First-principles data

formula; space group; case; method; remark; a_iso(⁹¹Zr) [MHz]
HfZrO4; Pc; Al on Hf's site next to interstitial H, polar orthorhombic phase, Hf and Zr in alternate (001) planes, charge +1, spin 1/2, about C1 symmetry, nucleus: Zr with 7 O at 2.04 to 2.29 Å, 2.28 Å from the atom with the most spin; HSE06; "a lower, rearranged state exists; the isotropic part is numerically unsure by about 3 MHz; the isotropic part lacks core polarization"; 8.90
monoclinic ZrO2; -; (Si_Zr–C_O) defect complex, charge -1, spin 1/2, on the O site with 4 Zr at a mean 2.21 Å, about C1 symmetry, nucleus: Zr with 6 O at 2.04 to 2.30 Å and 1 C at 2.38 Å, 2.38 Å from the atom with the most spin; HSE06; "this charge is never the stable one; the isotropic part is numerically unsure by about 3 MHz; the isotropic part lacks core polarization"; -62.9